According to DFT-PBEsol, the (001) surface plane of orthorhombic VIr2Al8 (space group Immm, No. 71) (film 11.1 angstroms in thickness) has a work function Φ of 4.7 eV.
According to DFT (LDA), the (100) surface plane of tetragonal SrRhGe3 (space group I4mm, No. 107) (film 6.6 angstroms in thickness) has a density of electronic states g(E) within roughly 0.2 eV on either side of the Fermi level of 0.518 states/eV per atom.
According to PET-OMat-S (machine-learned potential), a neutral Ni-on-Si antisite defect in tetragonal VNi6Si (space group P4/mmm, No. 123) (32 atoms per supercell, pure elements as reference) has a formation enthalpy of 1.6 eV.
According to DFT-r2SCAN, monoclinic Ni3Al8 (space group C2/m, No. 12) has a density of electronic states g(E) within roughly 0.4 eV on either side of the Fermi level of 0.466 states/eV per atom.